First-principles data

AlB2-type VB2 by r2SCAN+SOC → D(E) averaged from about 0.4 eV below to about 0.4 eV above EF 0.371 states/eV per atom
Ba2CuAgF12 [C2/m] by r²SCAN → D(E) averaged from about 0.4 eV below to about 0.4 eV above EF 0.508 states/eV per atom, ΔE_mix vs. C2/m BaAgF6 and C2/m BaCuF6 16.42 meV/atom
MgHf2Zr [#99], In at the Mg position, 1 in 9 by r²SCAN → D(E) averaged from about 0.4 eV below to about 0.4 eV above EF 0.863 states/eV per atom
6H-BaFeO3 [P63/mmc], Rh substituting for Fe (site 1 of 2), 1 in 6 by HSE06 (remark: doubtful: the cell isn't fully relaxed) → D(E) averaged from about 0.4 eV below to about 0.4 eV above EF 0.067 states/eV per atom, degree of spin polarisation around EF -85.61 %, total spin magnetic moment of the cell 23 Bohr magnetons, largest on-site spin moment 4.080 Bohr magnetons
Zr4Ta2C5 [#12], S at the C position (site 2 of 3), 1 in 15 by r²SCAN → D(E) averaged from about 0.4 eV below to about 0.4 eV above EF 0.285 states/eV per atom
Ca2MgCu3As4 [#21], Ag at the Cu position (4-fold site), 1 in 9 by HSE06 → D(E) averaged from about 0.4 eV below to about 0.4 eV above EF 0.089 states/eV per atom
TaNiCuZn [#216], Al at the Zn position, 1 in 8 by PBEsol → D(E) averaged from about 0.4 eV below to about 0.4 eV above EF 0.397 states/eV per atom
La8Si5As [#82], neutral La vacancy (site 1 of 2), 28-atom cell by r²SCAN (remark: doubtful: the average over energy may be far from the value at the Fermi level itself, and can even change the other way) → D(E) averaged from about 0.4 eV below to about 0.4 eV above EF 0.533 states/eV per atom
L10 VRh by HSEsol → D(E) averaged from about 0.4 eV below to about 0.4 eV above EF 0.780 states/eV per atom
FeB [Cmcm] by AM05 → D(E) averaged from about 0.4 eV below to about 0.4 eV above EF 0.773 states/eV per atom, degree of spin polarisation around EF -48.17 %
Heusler FeCo2Ge [Fm-3m] by r2SCAN-L → D(E) averaged from about 0.4 eV below to about 0.4 eV above EF 0.866 states/eV per atom, degree of spin polarisation around EF -61.78 %, largest on-site spin moment 2.933 Bohr magnetons
IrRhCo2 [#119], neutral Ir vacancy, 36-atom cell by PBEsol → D(E) averaged from about 0.4 eV below to about 0.4 eV above EF 1.433 states/eV per atom, degree of spin polarisation around EF -13.83 %, total spin magnetic moment of the cell 21.69 Bohr magnetons, largest on-site spin moment 1.315 Bohr magnetons
In2GaSb3 [#12], Zn at the Ga position, 1 in 4 by HSE06 → D(E) averaged from about 0.4 eV below to about 0.4 eV above EF 0.302 states/eV per atom
Zr4AuGa [#124] by HSE06 → D(E) averaged from about 0.4 eV below to about 0.4 eV above EF 0.917 states/eV per atom
ZrPd2 [#139], neutral Zr vacancy, 27-atom cell by PBEsol → D(E) averaged from about 0.4 eV below to about 0.4 eV above EF 0.616 states/eV per atom
Hf2WTiO8 [#71] by r²SCAN (remark: doubtful) → D(E) averaged from about 0.4 eV below to about 0.4 eV above EF 0.264 states/eV per atom, degree of spin polarisation around EF 76.10 %
Fe6CoPd5 [#71] by PBEsol → D(E) averaged from about 0.4 eV below to about 0.4 eV above EF 0.806 states/eV per atom, degree of spin polarisation around EF -52.84 %, shear modulus (VRH average) 84.83 GPa, E_VRH 222.8 GPa, largest on-site spin moment 2.897 Bohr magnetons, νH 0.313
Sr2CoPdN [P4/mmm], Ba substituting for Sr, 1 in 12 by r2SCAN+rVV10+SOC → D(E) averaged from about 0.4 eV below to about 0.4 eV above EF 0.430 states/eV per atom
Zr5AlSb3 [P63/mcm], neutral Sb-on-Al antisite, 36-atom cell by HSE06 → D(E) averaged from about 0.4 eV below to about 0.4 eV above EF 0.378 states/eV per atom
La4ZrSc3Bi2Sb2 [C2] by HSEsol → D(E) averaged from about 0.4 eV below to about 0.4 eV above EF 0.918 states/eV per atom
In2GaTe3 [P-3m1], Si substituting for Ga, 1 in 4 by PBEsol → D(E) averaged from about 0.4 eV below to about 0.4 eV above EF 0.430 states/eV per atom
AuAl [#62] by BEEF-vdW (remark: doubtful: it relaxed to a cell whose proportions differ from the given one's by over 8%) → D(E) averaged from about 0.4 eV below to about 0.4 eV above EF 0.258 states/eV per atom
Ni6CuAgAl4 [#139] by TM → D(E) averaged from about 0.4 eV below to about 0.4 eV above EF 0.488 states/eV per atom, ΔE_mix vs. P4/mmm Ni3CuAl2 and P4/mmm Ni3AgAl2 21.19 meV/atom
ZrFe4Al8 [#12] by PBEsol (remark: doubtful: it relaxed to a cell whose proportions differ from the given one's by over 8%) → D(E) averaged from about 0.4 eV below to about 0.4 eV above EF 0.550 states/eV per atom, degree of spin polarisation around EF -18.03 %, largest on-site spin moment 1.301 Bohr magnetons
CrRh2Ni5 [Pbam], neutral Ni vacancy (site 1 of 3), 32-atom cell by PBEsol → D(E) averaged from about 0.4 eV below to about 0.4 eV above EF 1.480 states/eV per atom, degree of spin polarisation around EF -17.82 %, largest on-site spin moment 0.893 Bohr magnetons
D024 TiPt3 [P63/mmc], Ir substituting for Pt (site 2 of 2), 1 in 24 by PBEsol → D(E) averaged from about 0.4 eV below to about 0.4 eV above EF 0.521 states/eV per atom
WPO5 [#15], Se at the O position (site 3 of 3), 1 in 20 by mBEEF → D(E) averaged from about 0.4 eV below to about 0.4 eV above EF 0.410 states/eV per atom
Mg8ScPt6 [#148], neutral Pt vacancy, 30-atom cell by r²SCAN → D(E) averaged from about 0.4 eV below to about 0.4 eV above EF 0.377 states/eV per atom
Sc5Te2 [#63], neutral Te self-interstitial, 28-atom cell by r²SCAN → D(E) averaged from about 0.4 eV below to about 0.4 eV above EF 0.862 states/eV per atom
Ba2CaMg3 [P4/mmm], La substituting for Ca, 1 in 4 by r2SCAN+SOC → D(E) averaged from about 0.4 eV below to about 0.4 eV above EF 0.902 states/eV per atom
L12 VPt3, Nb at the vanadium position, 1 in 8 by r²SCAN → D(E) averaged from about 0.4 eV below to about 0.4 eV above EF 0.792 states/eV per atom, degree of spin polarisation around EF 61.72 %, total spin magnetic moment of the cell 10.3 Bohr magnetons, largest on-site spin moment 1.771 Bohr magnetons
Ni3In [#194], vanadium at the In position, 25% V by LDA (remark: doubtful: the average over energy may be far from the value at the Fermi level itself, and can even change the other way) → D(E) averaged from about 0.4 eV below to about 0.4 eV above EF 1.074 states/eV per atom